Computed values

Within HSE06 on r2SCAN geometries, the (0001) I1 intrinsic stacking fault in SiC [P63mc] (image separation of 48 Å) (remark: a shift away from the gap comes only from the repetition) is found to have a calculated decrease in band gap of -0.040 eV, a valence band maximum relative to that of the perfect crystal of 0.011 eV and an E_CBM − E_CBM(perfect crystal) of 0.050 eV.

Within TASK on r2SCAN geometries, the four-layer hexagonal inclusion on (111) in GaP [F-43m] (two interfaces together, periodic repeat of 50 Å) (remark: not checked against measurements; a shift away from the gap comes only from the repetition) is found to have a calculated decrease in band gap of 0.039 eV, a valence band maximum relative to that of the perfect crystal of 0.041 eV and an E_CBM − E_CBM(perfect crystal) of 0.002 eV.

Within HSE06 on r2SCAN geometries, the (10-10) IDB* in ZnS [P63mc] (laterally translated relative to the ideal structure, repeat distance of 30 Å) (remark: not checked against measurements; a shift away from the gap comes only from the repetition) is found to have a calculated decrease in band gap of -0.019 eV, a valence band maximum relative to that of the perfect crystal of -0.003 eV and an E_CBM − E_CBM(perfect crystal) of 0.016 eV.

The anti-phase boundary on the (110) plane in ZnTe [F-43m] (laterally shifted from the ideal geometry, 3% out-of-plane tension, constant-stress work term included, 32 Å between periodic faults) was studied in r²SCAN (remark: not checked against measurements), where its calculated decrease in band gap equals 0.913 eV, its valence band maximum relative to that of the perfect crystal equals 0.412 eV and its E_CBM − E_CBM(perfect crystal) equals -0.500 eV.

The CTB on (111) in InAs [F-43m] (rotational twin, 3% compressive strain normal to the plane, including the work against the corresponding constant stress, periodic images 34 Å apart) was studied in TASK on r2SCAN geometries (remark: not checked against measurements; a shift away from the gap comes only from the repetition), where its calculated decrease in band gap equals -0.014 eV, its valence band maximum relative to that of the perfect crystal equals -0.003 eV and its E_CBM − E_CBM(perfect crystal) equals 0.011 eV.

The cubic stacking band of 4 layers on (0001) in ZnO [P63mc] (two interfaces together, periodic repeat of 52 Å) was studied in HSE06 on r2SCAN geometries (remark: not checked against measurements), where its calculated decrease in band gap equals 0.154 eV, its valence band maximum relative to that of the perfect crystal equals 0.085 eV, its E_CBM − E_CBM(perfect crystal) equals -0.069 eV and its calculated bandgap of the fault-free crystal equals 2.544 eV.

Within r²SCAN, the intrinsic stacking fault on (111) in AlSb [F-43m] (repeated every 50 Å) (remark: not checked against measurements) is found to have a calculated decrease in band gap of 0.031 eV, a valence band maximum relative to that of the perfect crystal of 0.026 eV and an E_CBM − E_CBM(perfect crystal) of -0.005 eV.

The (0001) I1 intrinsic stacking fault in Ge [P63/mmc] (image separation of 50 Å) was studied in TASK on r2SCAN geometries (remark: not checked against measurements; a shift away from the gap comes only from the repetition), where its calculated decrease in band gap equals -0.017 eV, its valence band maximum relative to that of the perfect crystal equals -0.012 eV and its E_CBM − E_CBM(perfect crystal) equals 0.005 eV.